DFT results

Compound; Space group; Functional; Compression modulus [GPa]
HfH₂Te; R3̄m; r2SCAN+rVV10; 49